We ran r2SCAN+U on a neutral Zn vacancy in Ba4La8Zn3SnO20 (space group P2) and found that its total magnetic moment difference (cell with one vacancy minus perfect cell) is 0.00 μ_B.